According to r2SCAN with independent particles and HSE06's gap, at long wavelengths, trigonal CuSbTeS in No. 156 has an IPA birefringence Δn(0) in the static limit of 0.827 and a zero-frequency IPA refractive index n(0) of 4.51.
At the r2SCAN with independent particles and HSE06's gap, at long wavelengths level, trigonal ZnGa4Se5 in No. 156 shows an IPA birefringence Δn(0) in the static limit of 0.015 and a zero-frequency IPA refractive index n(0) of 2.71.
At the r2SCAN+rVV10 with independent particles and HSE06's gap, at long wavelengths level, monoclinic In2Te3Se2 in No. 8 shows an IPA birefringence Δn(0) in the static limit of 0.631 and a zero-frequency IPA refractive index n(0) of 3.28.
According to r2SCAN with independent particles and HSE06's gap, at long wavelengths, monoclinic YGeSiH4BrF2 in No. 10 has an IPA birefringence Δn(0) in the static limit of 0.257 and a zero-frequency IPA refractive index n(0) of 1.83.